DFT results

compound, symmetry, system, theory, remark, result
LaY₂NC₂, P-3m1, +2% equibiaxial strain in (0001), LDA, -, average DOS within approximately ±0.2 eV of the Fermi level 1.167 states/eV per atom; strain energy 9.178 meV atom⁻¹; ⟨σ∥⟩ (tension positive) 4.527 GPa
ZnCu6Si, P-6m2, -, r²SCAN, -, average DOS within approximately ±0.2 eV of the Fermi level 0.281 states/eV per atom
Nb₃W, Pm-3n, -, SCAN, -, average DOS within approximately ±0.2 eV of the Fermi level 1.190 states/eV per atom
ordered TiGa₀.₅Al₀.₅, Fm-3m, -, r²SCAN, -, average DOS within approximately ±0.2 eV of the Fermi level 1.032 states/eV per atom; Fermi velocity averaged over the Fermi surface 2.968 10⁵ m/s
Al₄NSb₃, I-42m, uniaxial strain ∥ [110]: +4.5%, LDA, -, average DOS within approximately ±0.2 eV of the Fermi level 0.093 states/eV per atom; strain energy 12.89 meV atom⁻¹; uniaxial tensile stress (negative in compression) 3.846 GPa
SrPtAl₂, R3m, -, WC, -, average DOS within approximately ±0.2 eV of the Fermi level 0.521 states/eV per atom; Fermi velocity averaged over the Fermi surface 5.157 10⁵ m/s
Pb₃Ge₅, Pmm2, in the Sn₃Ge₅ lattice, HSE06, -, average DOS within approximately ±0.2 eV of the Fermi level 0.100 states/eV per atom
β-MoGe2, I4/mmm, -, PBEsol, -, average DOS within approximately ±0.2 eV of the Fermi level 0.236 states/eV per atom; Fermi velocity averaged over the Fermi surface 3.984 10⁵ m/s
Mn (manganese), R-3m, -2% equibiaxial strain in (0001), LDA, -, average DOS within approximately ±0.2 eV of the Fermi level 1.324 states/eV per atom; Fermi velocity averaged over the Fermi surface 3.232 10⁵ m/s; strain energy 17.15 meV atom⁻¹; ⟨σ∥⟩ (tension positive) -14.28 GPa
Ti₂VMo₂, R-3m, -, optB88-vdW, -, average DOS within approximately ±0.2 eV of the Fermi level 1.323 states/eV per atom
Ti₂CuC, P6₃/mmc, -, HSE06, -, average DOS within approximately ±0.2 eV of the Fermi level 0.708 states/eV per atom
VS2, R-3m, -, LDA, not the ground state; doubtful, average DOS within approximately ±0.2 eV of the Fermi level 0.783 states/eV per atom; Fermi velocity averaged over the Fermi surface 2.847 10⁵ m/s
Sb₂CrO₂Te₃, I4/mmm, -, PBEsol, -, average DOS within approximately ±0.2 eV of the Fermi level 0.530 states/eV per atom; DOS spin polarization near EF 28.24 %; Voigt–Reuss–Hill shear modulus 21.09 GPa; modulus of elasticity (Hill average) 57.62 GPa; second-order elastic constant C11 108.4 GPa; second-order elastic constant C12 83.67 GPa
Ca₂Ge₃, C2/m, -, PBEsol, -, average DOS within approximately ±0.2 eV of the Fermi level 0.562 states/eV per atom
CaAgZnAl₂, Imm2, in the SrAgZnAl₂ lattice, BLYP, -, average DOS within approximately ±0.2 eV of the Fermi level 0.467 states/eV per atom
HfIn₂Sn, I-4m2, -, HISS, -, average DOS within approximately ±0.2 eV of the Fermi level 0.290 states/eV per atom; Fermi velocity averaged over the Fermi surface 6.443 10⁵ m/s; Voigt–Reuss–Hill shear modulus 36.70 GPa; modulus of elasticity (Hill average) 96.63 GPa; second-order elastic constant C11 128.4 GPa; second-order elastic constant C12 79.47 GPa
Mo₂GaC, R3m, -, HSE06, -, average DOS within approximately ±0.2 eV of the Fermi level 0.356 states/eV per atom; Fermi velocity averaged over the Fermi surface 6.141 10⁵ m/s
Ca₂Os₂Ge₂C, C2/m, -, HSE06, -, average DOS within approximately ±0.2 eV of the Fermi level 0.258 states/eV per atom
SrAuZn₂Ga, Imm2, in the SrCuZn₂Ga lattice, HSE06, -, average DOS within approximately ±0.2 eV of the Fermi level 0.403 states/eV per atom
MgNi2Si2, I4/mmm, -, TM, -, average DOS within approximately ±0.2 eV of the Fermi level 0.508 states/eV per atom
Bi₄Se₂S, R-3m, at p = 3 GPa, LDA, -, average DOS within approximately ±0.2 eV of the Fermi level 0.080 states/eV per atom
YScGe, P4/nmm, -, r²SCAN, -, "average DOS within approximately ±0.2 eV of the Fermi level 0.723 states/eV per atom; direction-averaged Drude plasma frequency 2.314 eV; ωp (basal plane) 2.310 eV; c-axis Drude plasma frequency 2.322 eV; mean ρ0 × λ over crystal directions 27.61 10⁻¹⁶ Ω m²; bulk resistivity × MFP, basal plane 27.79 10⁻¹⁶ Ω m²"
δ-Al₃Ni₂, -, uniaxial strain ∥ [11-20]: -2%, LDA, -, average DOS within approximately ±0.2 eV of the Fermi level 0.258 states/eV per atom; strain energy 3.788 meV atom⁻¹; uniaxial tensile stress (negative in compression) -4.656 GPa
Cu₂AgZn, P4mm, -, r²SCAN, -, average DOS within approximately ±0.2 eV of the Fermi level 0.280 states/eV per atom; Fermi velocity averaged over the Fermi surface 10.99 10⁵ m/s; direction-averaged Drude plasma frequency 8.918 eV; ωp (basal plane) 8.990 eV; c-axis Drude plasma frequency 8.771 eV; mean ρ0 × λ over crystal directions 7.431 10⁻¹⁶ Ω m²